First-principles data

K2HfSe3 [Cmc21]
functional: PBE
atomic volume: 33.4 Å³/atom

FeTlAs [P4/nmm]
functional: r²SCAN+rVV10
crystallographic density Dx: 8.47 g cm⁻³
energy of cohesion: 3.51 eV/atom
DOS at the Fermi level: 0.08 per eV per atom

Rb3SbO2Cl4 [P4/mbm]
functional: DD-r²SCANH with spin-orbit coupling
DD-r²SCANH direct–fundamental gap difference Eg,dir − Eg: 0.06 eV

chalcopyrite TlCuS2
functional: r²SCAN+rVV10
crystallographic density Dx: 6.28 g cm⁻³
energy above the lowest-energy combination of other phases: 3 meV atom⁻¹
energy of cohesion: 3.47 eV/atom
DOS at the Fermi level: 0.02 per eV per atom
expt.: density 6.32 g/cm³ (chalcopyrite)